{"formula": "P vacancy near the Al2O3/InP(001) (In-terminated) interface", "case": "8.0 Å into the InP from interface 1, the upper cation-terminated (001) face of InP against Al2O3, at a site bonded to 4 In", "xc": "HSE", "remark": "one site in one model; this method missed its lab check", "isotropic part of the 115In hyperfine tensor at the atom with the largest spin, charge state 0 [MHz]": 3035.4}
{"formula": "interstitial H near the interface of Al2O3 on cation-terminated In0.5Ga0.5As(001)", "case": "0.6 Å into the amorphous Al2O3 from interface 1, the upper cation-terminated (001) face of In0.5Ga0.5As against Al2O3, bonded to 1 O at charge +1, bonded to 1 O at charge -1", "xc": "HSE", "remark": "one site in one model; the H stays a proton, with its electrons on the stack's own atoms; this method missed its lab check", "isotropic part of the 115In hyperfine tensor at the atom with the largest spin, charge state 0 [MHz]": 7798.8}
{"formula": "W replacing Ga, plus added H, near the interface of an amorphous HfO2 layer on amorphous InGaZnO4", "case": "1.4 Å into the amorphous InGaZnO4 from interface 1", "xc": "HSE", "remark": "one site in one model; this method missed its lab check", "isotropic part of the 115In hyperfine tensor at the atom with the largest spin, charge state +3 [MHz]": 3242.0}